Computed values

Calculations on VIn7Se8 (space group No. 8) (far pair) with r2SCAN0 yield a calculated widest gap near the Fermi level of 1.933 eV, a calculated gap between filled and empty levels of 1.933 eV, a net spin moment of the cell of 4 μB and a largest spin moment on one atom of 2.038 μB.
Calculations on a neutral Sr vacancy defect in SrBiAsO5 (space group No. 2) (32-atom cell) with r2SCAN+D3(BJ) yield a net spin moment of the cell of 0.000 μB and a largest spin moment on one atom of 0.265 μB.